## a-In–Ga–Zn–O with cation ratio In:Ga:Zn = 2:2:1, O atom (bonded to 2 In and 1 Ga; 3.97 Å from the defect) at interstitial H (charge +1; as a hydroxyl; nearest metals Ga at 2.4 Å, In at 2.5 Å, Zn at 2.8 Å, Ga at 2.9 Å and In at 3.4 Å)
HSE06 on r2SCAN geometries results
remark: such values missed their lab check; a learned potential made the glass
¹⁷O C_Q: 6.20 MHz

## a-InGaZnO4 at a low density of 4.75 g/cm³, O atom (neighbours Ga at 1.85 Å (which has 5 O), Zn at 1.88 Å (4 O), In at 2.09 Å (5 O); 2.77 Å from the defect) at an O vacancy holding one H (charge -1; as H on metal; the missing O was bonded to 2 In and 1 Ga; nearest metals Ga at 1.9 Å, In at 2.0 Å, In at 2.2 Å, Zn at 3.3 Å and Zn at 3.4 Å)
HSE06 on r2SCAN geometries results
remark: such values missed their lab check; a learned potential made the glass; the structure isn't a minimum in HSE06; metals trap two of the electrons, and in HSE06 such forms are almost never as stable as charge +1
¹⁷O C_Q: 5.18 MHz
EFG asymmetry parameter η: 0.64

## a-In–Ga–Zn–O with cation ratio In:Ga:Zn = 4:2:3, O atom (bonded to 2 In, 1 Ga and 1 Zn; 2.79 Å from the defect) at an O vacancy holding two H (charge 0; as two H on metals; the missing O was bonded to 4 In; nearest metals In at 2.1 Å, In at 2.2 Å, In at 2.6 Å, In at 2.6 Å and In at 3.3 Å)
r2SCAN results
remark: such values missed their lab check; a learned potential made the glass
¹⁷O C_Q: -2.76 MHz
EFG asymmetry parameter η: 0.73

## a-In–Ga–Zn–O with cation ratio In:Ga:Zn = 1:3:2, O atom (neighbours Ga at 1.82 Å (which has 3 O), Ga at 1.87 Å (4 O), Ga at 1.98 Å (4 O); 2.84 Å from the defect) at an O vacancy holding one H (charge +1; as H on metal; the missing O was bonded to 2 Ga and 1 Zn; nearest metals Ga at 2.0 Å, Ga at 2.0 Å, Zn at 2.9 Å, Ga at 3.2 Å and Ga at 3.3 Å)
r2SCAN results
remark: such values missed their lab check; a learned potential made the glass
¹⁷O C_Q: 5.15 MHz
EFG asymmetry parameter η: 0.38

## a-In–Ga–Zn–O with cation ratio In:Ga:Zn = 2:1:1, O atom (bonded to 3 Ga and 1 Zn; to 2 Ga and 1 Zn without the defect; 2.69 Å from the defect) at an O vacancy holding two H (charge +2; as one H on metal and a hydroxyl; the missing O was bonded to 1 In, 1 Ga and 2 Zn; nearest metals In at 1.8 Å, Zn at 2.0 Å, Zn at 2.2 Å, Ga at 2.4 Å and Zn at 3.6 Å)
r2SCAN results
remark: such values missed their lab check; a learned potential made the glass
¹⁷O C_Q: 3.88 MHz
EFG asymmetry parameter η: 0.70

## a-InZnO (In:Zn = 2:1), O atom (bonded to 3 In and 2 Zn; 3.88 Å from the defect) at interstitial H (charge -1; as a hydroxyl; nearest metals In at 2.5 Å, In at 2.8 Å, In at 2.8 Å, In at 3.1 Å and In at 3.4 Å)
r2SCAN results
remark: such values missed their lab check; a learned potential made the glass; metals trap two of the electrons, and in HSE06 such forms are almost never as stable as charge +1; includes a lasting rearrangement of the glass
¹⁷O C_Q: -0.71 MHz
EFG asymmetry parameter η: 0.70

## amorphous In-Ga-Zn oxide (In:Ga:Zn = 1:4:1), O atom (bonded to 2 In, 1 Ga and 1 Zn at 1.82 to 2.34 Å), defect-free, quenched sample 1
HSE06 on r2SCAN geometries results
remark: such values missed their lab check; a learned potential made the glass
¹⁷O C_Q: -3.97 MHz

## amorphous Ga2O3, O atom (neighbours Ga at 1.77 Å (which has 4 O), Ga at 1.94 Å (3 O), Ga at 1.95 Å (6 O); 3.23 Å from the defect) at an O vacancy (charge 0; the missing O was bonded to 3 Ga; nearest metals Ga at 1.7 Å, Ga at 1.9 Å, Ga at 3.1 Å, Ga at 3.2 Å and Ga at 3.7 Å)
r2SCAN results
remark: such values missed their lab check; a learned potential made the glass; includes a lasting rearrangement of the glass
¹⁷O C_Q: 5.03 MHz
EFG asymmetry parameter η: 0.35

## a-In–Ga–Zn–O with cation ratio In:Ga:Zn = 3:1:2, O atom (bonded to 3 In; 3.32 Å from the defect) at interstitial H (charge +1; as a hydroxyl; nearest metals In at 2.6 Å, In at 2.6 Å, In at 2.7 Å, Ga at 2.8 Å and Ga at 2.9 Å)
HSE06 on r2SCAN geometries results
remark: such values missed their lab check; a learned potential made the glass
¹⁷O C_Q: 4.74 MHz

## a-InZnO (In:Zn = 1:1), O atom (bonded to 3 In and 1 Zn; 3.96 Å from the defect) at interstitial H (charge +1; as a hydroxyl; nearest metals Zn at 2.4 Å, Zn at 2.6 Å, In at 2.6 Å, In at 2.8 Å and In at 3.0 Å)
r2SCAN results
remark: such values missed their lab check; a learned potential made the glass
¹⁷O C_Q: 2.34 MHz
EFG asymmetry parameter η: 0.65

## glassy In2O3, O atom (bonded to 4 In at 2.17 to 2.22 Å), quenched structure 4, no defects
r2SCAN results
remark: such values missed their lab check; a learned potential made the glass
¹⁷O C_Q: -2.08 MHz
EFG asymmetry parameter η: 0.65

## amorphous In-Zn oxide (In:Zn = 5:1), O atom (bonded to 3 In and 1 Zn; 3.21 Å from the defect) at an O vacancy holding one H (charge +1; as H on metal; the missing O was bonded to 4 In and 1 Zn; nearest metals Zn at 1.9 Å, In at 2.4 Å, In at 2.6 Å, In at 2.8 Å and In at 2.8 Å)
LAK on r2SCAN geometries results
remark: such values missed their lab check; a learned potential made the glass
¹⁷O C_Q: -2.56 MHz

## a-In–Ga–Zn–O with cation ratio In:Ga:Zn = 2:1:3, O atom (bonded to 2 In and 1 Zn; 2.72 Å from the defect) at an O vacancy (charge +2; the missing O was bonded to 2 In and 1 Zn; nearest metals Zn at 2.1 Å, In at 2.2 Å, In at 2.3 Å, In at 3.3 Å and Zn at 3.5 Å)
HSE06 on r2SCAN geometries results
remark: such values missed their lab check; a learned potential made the glass
¹⁷O C_Q: 6.14 MHz

## amorphous In-Ga oxide (In:Ga = 2:1), O atom (bonded to 2 In and 2 Ga at 1.88 to 2.38 Å), defect-free, quenched sample 1
LAK on r2SCAN geometries results
remark: such values missed their lab check; a learned potential made the glass
¹⁷O C_Q: -2.00 MHz

## a-In–Ga–Zn–O with cation ratio In:Ga:Zn = 5:1:3, O atom (bonded to 3 In and 1 Zn; 3.12 Å from the defect) (the lower in coupling of 2 such) at an O vacancy holding one H (charge +1; as H on metal; the missing O was bonded to 3 In and 1 Zn; nearest metals In at 2.0 Å, In at 2.4 Å, In at 2.5 Å, Zn at 2.9 Å and In at 3.4 Å)
HSE06 on r2SCAN geometries results
remark: such values missed their lab check; a learned potential made the glass; the structure isn't a minimum in HSE06
¹⁷O C_Q: -2.87 MHz

## amorphous In-Ga oxide (In:Ga = 1:5), O atom (of a hydroxyl; neighbours Ga at 1.98 Å (which has 5 O), In at 2.29 Å (5 O), In at 2.57 Å (4 O); H at 0.976 Å; 0.98 Å from the defect) at interstitial H (charge -1; as a hydroxyl; nearest metals Ga at 2.6 Å, Ga at 2.6 Å, In at 2.8 Å, Ga at 3.1 Å and Ga at 3.1 Å)
LAK on r2SCAN geometries results
remark: such values missed their lab check; a learned potential made the glass; metals trap two of the electrons, and in HSE06 such forms are almost never as stable as charge +1
¹⁷O C_Q: -5.87 MHz
EFG asymmetry parameter η: 0.59

## a-In–Ga–Zn–O with cation ratio In:Ga:Zn = 1:1:4, O atom (bonded to 1 In and 3 Zn; 2.86 Å from the defect) at interstitial H (charge -1; as H on metal; nearest metals Zn at 1.7 Å, Zn at 1.8 Å, Zn at 2.2 Å, Zn at 2.7 Å and Zn at 2.9 Å)
r2SCAN results
remark: such values missed their lab check; a learned potential made the glass; usually not the lowest form at this charge
¹⁷O C_Q: -3.36 MHz
EFG asymmetry parameter η: 0.38

## amorphous In-Ga-Zn oxide (In:Ga:Zn = 1:2:1), O atom (bonded to 1 In and 2 Ga; 2.49 Å from the defect) at an O vacancy holding one H (charge -1; as H on metal; the missing O was bonded to 1 In, 2 Ga and 1 Zn; nearest metals Ga at 1.8 Å, In at 2.0 Å, In at 2.2 Å, Zn at 2.5 Å and In at 3.2 Å)
r2SCAN results
remark: such values missed their lab check; a learned potential made the glass; the structure isn't a minimum in HSE06; metals trap two of the electrons, and in HSE06 such forms are almost never as stable as charge +1
¹⁷O C_Q: 5.15 MHz
EFG asymmetry parameter η: 0.54

## a-In–Ga–Zn–O with cation ratio In:Ga:Zn = 5:1:6, O atom (bonded to 1 In, 1 Ga and 1 Zn; 3.61 Å from the defect) at interstitial H (charge -1; as a hydroxyl; nearest metals Zn at 2.1 Å, In at 2.4 Å, Zn at 2.5 Å, Zn at 2.6 Å and Zn at 2.9 Å)
HSE06 on r2SCAN geometries results
remark: such values missed their lab check; a learned potential made the glass; the structure isn't a minimum in HSE06; it may ionize in a larger cell; metals trap two of the electrons, and in HSE06 such forms are almost never as stable as charge +1; includes a lasting rearrangement of the glass
¹⁷O C_Q: 5.42 MHz

## amorphous In-Ga-Zn oxide (In:Ga:Zn = 10:1:1), O atom (bonded to 3 In at 1.99 to 2.16 Å), defect-free, quenched sample 4
LAK on r2SCAN geometries results
remark: such values missed their lab check; a learned potential made the glass; the sign means little, as η is near 1
¹⁷O C_Q: 3.93 MHz

## a-InGaO (In:Ga = 1:1), O atom (bonded to 1 In and 2 Ga at 1.80 to 2.14 Å), quenched structure 4, no defects
r2SCAN results
remark: such values missed their lab check; a learned potential made the glass
¹⁷O C_Q: 5.91 MHz
EFG asymmetry parameter η: 0.24